PET-MAD-S 1.6 (machine-learned potential) predicts that Ni2Pd4Cu3Sn3 (#156) (at 6 GPa) has a mean atomic volume of 14 A^3/atom.

rev-vdW-DF2 gives Pd5SnTe2 (#139) (biaxial ε∥ = +2%, (001) plane) a DOS near EF (about ±0.2 eV) of 0.465 states/eV per atom, an E_strained − E_unstrained of 5.524 meV per atom and a half-trace of the in-plane stress tensor (compression negative) of 1.889 GPa.

In experiments on GaP (cubic, F-43m), the hole mass is 0.6 m_e. SCAN predicts that wurtzite GaP (#186) has a directional harmonic mean hole mass ⟨1/mh*⟩⁻¹ of 0.273 m₀.

rVV10 predicts that F (#64) (at 4 GPa) has a mean atomic volume of 11 A^3/atom.

HSE predicts that MgTaPtAu (#99) has a computed band gap of 0.0 eV.

r²SCAN predicts that MgZrPd2 (#123) has a DOS near EF (about ±0.2 eV) of 0.691 states/eV per atom, a mean magnitude of the group velocity on the Fermi surface of 4.460 10⁵ m/s and a total-energy difference E − E_Fm-3m of 35.67 meV per atom.

r²SCAN gives HfTaMo2Ge2 (#99) a mean atomic volume of 17 A^3/atom.

GGA-PBEsol gives TiNbMoCu (#47) (biaxial ε∥ = +0.5%, (001) plane) a mean atomic volume of 15 A^3/atom.